1. BaMg [P4/mmm], (101) facet, t_film = 12.1 Å: rMS-RPBEl average DOS within approximately ±0.2 eV of the Fermi level 1.036 states/eV per atom
2. Hf3Co2Au3 [P-62m], (10-10) facet, t_film = 12.0 Å: HSE12s average DOS within approximately ±0.2 eV of the Fermi level 0.374 states/eV per atom
3. CrMnIrSi, (110) film, about 8 Å thick, with Ti for the outermost Cr: r2SCAN meta-GGA (remark: doubtful) average DOS within approximately ±0.2 eV of the Fermi level 0.416 states/eV per atom, spin polarisation near the Fermi level 17.50 %, largest atomic spin magnetic moment 3.659 μB
4. VPd5 [Cmmm], (010) facet, t_film = 22.8 Å: vdW-DF-cx average DOS within approximately ±0.2 eV of the Fermi level 1.001 states/eV per atom, spin polarisation near the Fermi level 42.21 %, largest atomic spin magnetic moment 0.953 μB
5. rock-salt tantalum carbide, (001) facet, t_film = 4.4 Å: rev-vdW-DF2 average DOS within approximately ±0.2 eV of the Fermi level 0.389 states/eV per atom
6. Sc5Ru4Au [P4/mmm]: DFT (PBEsol) average DOS within approximately ±0.2 eV of the Fermi level 0.575 states/eV per atom, arithmetic mean of the Voigt and Reuss shear moduli 60.61 GPa, VRH Young's modulus 159.7 GPa, elastic modulus C11 260.1 GPa, elastic modulus C12 87.43 GPa, elastic modulus C13 96.89 GPa
7. TaSeTe [P3m1], atomically thin sheet, 1L: rVV10 average DOS within approximately ±0.2 eV of the Fermi level 0.763 states/eV per atom
8. ZrTaC2 [P4/nmm], (101) facet, t_film = 9.1 Å: HSE06 hybrid DFT average DOS within approximately ±0.2 eV of the Fermi level 0.165 states/eV per atom
9. Sc2Ni6Si [C2/m], (100) facet, t_film = 8.3 Å: r2SCAN+rVV10 average DOS within approximately ±0.2 eV of the Fermi level 0.644 states/eV per atom
10. HfCrN [P4/nmm], (100) facet, t_film = 9.3 Å: DFT-LDA (remark: doubtful) average DOS within approximately ±0.2 eV of the Fermi level 0.588 states/eV per atom, spin polarisation near the Fermi level 6.80 %, largest atomic spin magnetic moment 1.642 μB
11. V3Cu2 [I4/mmm], (001) facet, t_film = 20.6 Å: r2SCAN meta-GGA average DOS within approximately ±0.2 eV of the Fermi level 0.825 states/eV per atom
12. Zr4SnC2Sb [P-6m2], (11-20) facet, t_film = 5.1 Å: HSE06 hybrid DFT (remark: doubtful) average DOS within approximately ±0.2 eV of the Fermi level 0.398 states/eV per atom
13. MgHf2S4 [C2/m], (001) facet, t_film = 11.0 Å: DFT (PBEsol) (remark: doubtful) average DOS within approximately ±0.2 eV of the Fermi level 0.396 states/eV per atom
14. La2Rh2In [P4/mbm], (100) facet, t_film = 11.4 Å: r2SCAN+SOC average DOS within approximately ±0.2 eV of the Fermi level 0.565 states/eV per atom
15. Ag8Cu, thin (001)-oriented layer, t_film ≈ 11 Å, surface ∥ parent {311}_cubic, outermost Ag → Hg: MS-B86bl average DOS within approximately ±0.2 eV of the Fermi level 0.271 states/eV per atom
16. Zr2PtPdGa2 [P-6m2], (11-20) facet, t_film = 11.2 Å: HSE06 hybrid DFT average DOS within approximately ±0.2 eV of the Fermi level 0.575 states/eV per atom
17. ScW [P4/nmm], (101) facet, t_film = 11.8 Å: HISS average DOS within approximately ±0.2 eV of the Fermi level 0.787 states/eV per atom
18. TaRu5Si4 [P4/mmm], (110) surface, 8.2 Å film: DFT (PBEsol) average DOS within approximately ±0.2 eV of the Fermi level 0.474 states/eV per atom
19. Fe3Pt2Ni5 [P4/mmm], (110) facet, t_film = 3.7 Å: HSE06 hybrid DFT (remark: doubtful: the run may have ended in a false, metastable or unconverged electronic or spin state) average DOS within approximately ±0.2 eV of the Fermi level 0.259 states/eV per atom, spin polarisation near the Fermi level -26.32 %, largest atomic spin magnetic moment 3.407 μB
20. Ba2Sr2Zn [I4/mmm]: r2SCAN+SOC average DOS within approximately ±0.2 eV of the Fermi level 1.161 states/eV per atom
21. YbPtGe [Pnma], (001) facet, t_film = 14.9 Å: r2SCAN meta-GGA (remark: doubtful) average DOS within approximately ±0.2 eV of the Fermi level 2.162 states/eV per atom
22. Ru2Rh [P-3m1], (10-11) surface, 9.2 Å film: r2SCAN meta-GGA average DOS within approximately ±0.2 eV of the Fermi level 1.341 states/eV per atom
23. YZrGe, thin (100)-oriented layer, thickness: approx. 8 Å, indexing: ordered cell: DFT-LDA average DOS within approximately ±0.2 eV of the Fermi level 1.043 states/eV per atom
24. V5Cu [Cmmm], (010) facet, t_film = 18.0 Å: HISS average DOS within approximately ±0.2 eV of the Fermi level 0.867 states/eV per atom
25. Nb2Co2In [P4/mbm]: r2SCAN+SOC average DOS within approximately ±0.2 eV of the Fermi level 0.704 states/eV per atom
26. NbRuCu [I4mm], (110) surface, 4.6 Å film: r2SCAN meta-GGA average DOS within approximately ±0.2 eV of the Fermi level 0.893 states/eV per atom
27. RuIr3 [Pm-3m], (111) facet, t_film = 11.0 Å: HSE06 hybrid DFT average DOS within approximately ±0.2 eV of the Fermi level 0.865 states/eV per atom
28. Pd7SnGe2 [I4/mmm], (100) facet, t_film = 4.0 Å: HISS (remark: doubtful) average DOS within approximately ±0.2 eV of the Fermi level 0.264 states/eV per atom
29. Ag8Sb [I4/mmm], (100) facet, t_film = 4.3 Å: DFT-LDA average DOS within approximately ±0.2 eV of the Fermi level 0.376 states/eV per atom
30. IrRh8 [I4/mmm]: DFT-LDA average DOS within approximately ±0.2 eV of the Fermi level 1.230 states/eV per atom
31. NpNi2Ge2 [I4/mmm]: rVV10 (remark: not the ground state) average DOS within approximately ±0.2 eV of the Fermi level 1.500 states/eV per atom, spin polarisation near the Fermi level 35.36 %, largest atomic spin magnetic moment 3.578 μB
32. FeZn2 [I41/amd], (001) facet, t_film = 10.9 Å: DFT (PBEsol) average DOS within approximately ±0.2 eV of the Fermi level 0.642 states/eV per atom, spin polarisation near the Fermi level -47.76 %, largest atomic spin magnetic moment 2.316 μB